formula & case & theory & remark & result \\
\hline
amorphous Ga2O3 & Ga atom (neighbours O at 1.85, 1.90, 1.98 and 2.24 Å; nearest metal Ga at 3.00 Å; 1.95 Å from the defect) with the most spin in its sphere at an O vacancy (charge +1; the missing O was bonded to 3 Ga; nearest metals Ga at 1.7 Å, Ga at 2.0 Å, Ga at 2.3 Å, Ga at 3.3 Å and Ga at 3.3 Å) & r2SCAN meta-GGA & a learned potential made the glass; this form is never the stable one in HSE06 & s-like net spin within the atom's PAW radius 0.082 electrons; l = 1 projected spin population in the atom's PAW augmentation sphere 0.087 electrons; d component of the site-projected spin magnetisation (PAW sphere) 0.013 electrons \\
an antiparallel bilayer of SnSe2 in AbC CbA stacking & at +2% biaxial strain, sites lettered from the bottom, anions in capitals & r2SCAN+rVV10 & not checked against measurements & energy measured from that of the AbC AcB stacking sequence 97.96 meV per unit cell; van der Waals gap (distance between facing atomic planes) 3.925 Å \\